DFT-PBEsol gives TaTi4W5 [#123] a formation energy from the elements of 0.0 eV per atom.
MACE-MPA-0 (machine-learned potential) predicts that Fe2Co3Pd2 [#12] has a formation energy from the elements of 0.0 eV per atom.
DFT-PBEsol predicts that Zn2SiSe4 [I-42d] has a formation energy from the elements of -0.4 eV per atom.
DFT (LDA) gives WCu6Al5 [#65] (remark: doubtful: it includes the strain energy of another functional's geometry) a formation energy from the elements of -0.1 eV per atom.
BEEF-vdW predicts that Mg3Y3PtCuAl [P-6] has a formation energy from the elements of -0.5 eV per atom.
PET-OMAD-S (machine-learned potential) predicts that Ti5In11 [#99] has a formation energy from the elements of -0.1 eV per atom.
SevenNet-0 (machine-learned potential) predicts that La4AsSe7 [P-4m2] has a formation energy from the elements of -1.7 eV per atom.
revTPSS gives MoMnAs [#129] (remark: not the ground state; doubtful) a formation energy from the elements of -0.1 eV per atom.